- Mo₄NbW₂ [No. 107]: MS-PBEl density of states within about 0.2 eV of the Fermi energy 0.444 states/eV per atom
- hexagonal close-packed tantalum metal: GGA-PBEsol density of states within about 0.2 eV of the Fermi energy 1.287 states/eV per atom, energy per atom referenced to the Cccm structure 182.3 meV per atom
- AlOSc₃ [No. 221], +3% biaxial strain in the (111) plane: GGA-PBEsol density of states within about 0.2 eV of the Fermi energy 0.695 states/eV per atom, strain-induced change in total energy 19.66 meV per atom, average in-plane stress (σ_xx + σ_yy)/2 (tensile > 0) 6.233 GPa
- In₃Te₄ [No. 166], -3% uniaxial strain along [0001]: HSE06+D3(BJ) density of states within about 0.2 eV of the Fermi energy 0.179 states/eV per atom, strain-induced change in total energy 3.406 meV per atom, uniaxial stress σ (positive in tension) -1.268 GPa
- Ga₃InN₃Sb [No. 8], -2.4% biaxial strain in the (001) plane: r2SCAN meta-GGA density of states within about 0.2 eV of the Fermi energy 0.172 states/eV per atom, average in-plane stress (σ_xx + σ_yy)/2 (tensile > 0) -2.077 GPa
- Se₃Te₃TiZr₂ [No. 156]: r²SCAN+rVV10 density of states within about 0.2 eV of the Fermi energy 0.246 states/eV per atom
- MoReSe₆Ti [No. 8], -1.2% biaxial strain in the (010) plane: SCAN density of states within about 0.2 eV of the Fermi energy 0.225 states/eV per atom
- LaNiAl [C2/m], +1.12% shear strain between [010] and [100]: HISS+SOC density of states within about 0.2 eV of the Fermi energy 0.358 states/eV per atom, strain-induced change in total energy 0.446 meV per atom, τ_shear 0.617 GPa
- BaO₄PtTl₂ [No. 119]: r²SCAN+rVV10 (remark: doubtful: a missing or small moment may come from starting with too little spin, or none) density of states within about 0.2 eV of the Fermi energy 1.171 states/eV per atom
- As₄Ga₄NSb [No. 160]: GGA-PBEsol density of states within about 0.2 eV of the Fermi energy 0.030 states/eV per atom
- InS (indium(II) sulfide) [No. 221]: r2SCAN meta-GGA density of states within about 0.2 eV of the Fermi energy 0.231 states/eV per atom, average v_F 11.34 10⁵ m/s
- BaFe₂LuO₅ [No. 123]: PBEsol+SOC (remark: doubtful: the k-mesh, or the interpolation on it, may be too coarse) density of states within about 0.2 eV of the Fermi energy 0.388 states/eV per atom
- AgIrO₆Pd₂ [No. 146], on the lattice of IrNi2AgO6: r²SCAN+rVV10 density of states within about 0.2 eV of the Fermi energy 0.488 states/eV per atom
- Fe₂MgMnN [No. 123], +1% biaxial strain in the (001) plane: SOGGA density of states within about 0.2 eV of the Fermi energy 0.794 states/eV per atom, DOS spin polarization near E_F -34.57 %, largest local magnetic moment (spin contribution) 1.514 μ_B, MCA energy (positive for easy-axis anisotropy) -0.019 meV per atom, magneto-crystalline anisotropy energy (MAE) per volume (positive values favour an easy axis) -0.278 MJ/m³, element-resolved orbital moment for the most magnetic element 0.031 μ_B
- AsS₂ [No. 166]: r²SCAN+D3(BJ) density of states within about 0.2 eV of the Fermi energy 0.526 states/eV per atom
- Al₅Rh [No. 123]: r2SCAN meta-GGA density of states within about 0.2 eV of the Fermi energy 0.312 states/eV per atom, shear modulus (VRH average) 49.10 GPa, Young's modulus E in the Hill approximation 128.8 GPa, C11 187.2 GPa, C12 91.22 GPa, C13 83.17 GPa